Calculated properties

CaGa$_{2}$Si$_{2}$ [P$\bar{3}$m1] by DFT (PBEsol) (remark: doubtful: two programs disagree under PBEsol) -> resistivity times mean free path, ρλ (along c) 46.48 10⁻¹⁶ Ω m²
PtAu2Zn [P4/mmm], on the lattice of NiAu2Zn by DFT (r2SCAN) -> resistivity times mean free path, ρλ (along c) 25.61 10⁻¹⁶ Ω m²
ZrNiSi [P6$_{3}$mc], on the lattice of TiNiSi by DFT (PBEsol) -> resistivity times mean free path, ρλ (along c) 37.05 10⁻¹⁶ Ω m²
SrAg$_{2}$P$_{2}$ [I4/mmm] by DFT (PBEsol) -> resistivity times mean free path, ρλ (along c) 11.15 10⁻¹⁶ Ω m²
TiNi$_{2}$Al$_{3}$ [P$\bar{3}$m1], on the lattice of CoNi2Al3 by DFT (PBEsol) -> resistivity times mean free path, ρλ (along c) 8.117 10⁻¹⁶ Ω m²
SrMgAl$_{2}$Ge$_{2}$ [P$\bar{3}$m1] by DFT (r2SCAN) -> resistivity times mean free path, ρλ (along c) 54.74 10⁻¹⁶ Ω m²
tetragonal BaGa<sub>2</sub>NiRh [I-4m2] by DFT (r2SCAN) -> resistivity times mean free path, ρλ (along c) 14.86 10⁻¹⁶ Ω m²
W$_{3}$GeSi$_{2}$ [P4/mmm] by DFT (r2SCAN) -> resistivity times mean free path, ρλ (along c) 9.011 10⁻¹⁶ Ω m²
Ba$_{4}$SbAs [P4/mmm], on the lattice of Sr4SbAs by DFT (r2SCAN) -> resistivity times mean free path, ρλ (along c) 39.49 10⁻¹⁶ Ω m²
MgZrAg [P6$_{3}$/mmc] by DFT (r2SCAN) -> resistivity times mean free path, ρλ (along c) 8.599 10⁻¹⁶ Ω m²
In3P2As [P-3m1], -0.5% uniaxial strain along [0001] by DFT (r2SCAN) -> resistivity times mean free path, ρλ (along c) 11.86 10⁻¹⁶ Ω m², energy relative to the unstrained cell 0.105 meV/atom, uniaxial stress, positive in tension -0.455 GPa
NbO-type WN, -2% biaxial strain in the (001) plane by DFT (PBEsol) -> resistivity times mean free path, ρλ (along c) 10.45 10⁻¹⁶ Ω m², energy relative to the unstrained cell 28.84 meV/atom, mean in-plane stress, positive in tension -21.35 GPa
Cu$_{2}$PdZn$_{3}$ [P4/mmm] by DFT (r2SCAN) -> resistivity times mean free path, ρλ (along c) 9.862 10⁻¹⁶ Ω m²
Y2ZrInN [P4/mmm] by DFT (r2SCAN) -> resistivity times mean free path, ρλ (along c) 19.25 10⁻¹⁶ Ω m²
ScTiSi [P4/nmm] by DFT (r2SCAN) -> resistivity times mean free path, ρλ (along c) 41.93 10⁻¹⁶ Ω m²
Sc$_{4}$HfCu [P4/mmm] by DFT (r2SCAN) -> resistivity times mean free path, ρλ (along c) 27.68 10⁻¹⁶ Ω m²
Au5Cd [P-62m] by DFT (r2SCAN) -> resistivity times mean free path, ρλ (along c) 9.235 10⁻¹⁶ Ω m²
YCo$_{2}$BSi [I4mm], on the lattice of ScCo2BSi by DFT (r2SCAN) -> resistivity times mean free path, ρλ (along c) 7.487 10⁻¹⁶ Ω m²
Pd [R$\bar{3}$m] by DFT (PBEsol) -> resistivity times mean free path, ρλ (along c) 7.291 10⁻¹⁶ Ω m²
BaPdNiSi [R3m], on the lattice of BaPdNiGa by DFT (PBEsol) -> resistivity times mean free path, ρλ (along c) 72.88 10⁻¹⁶ Ω m²
TiCuGe [P4/nmm], on the lattice of ZrCuGe by DFT (PBEsol) -> resistivity times mean free path, ρλ (along c) 13.26 10⁻¹⁶ Ω m²
AgAl$_{5}$ [P$\bar{3}$m1] by DFT (r2SCAN) -> resistivity times mean free path, ρλ (along c) 9.027 10⁻¹⁶ Ω m²
TaNb$_{4}$ [I4/mmm], on the lattice of TaMo4 by DFT (PBEsol) -> resistivity times mean free path, ρλ (along c) 4.309 10⁻¹⁶ Ω m²
BaCoRhGe$_{2}$ [I$\bar{4}$m2] by DFT (r2SCAN) -> resistivity times mean free path, ρλ (along c) 23.94 10⁻¹⁶ Ω m²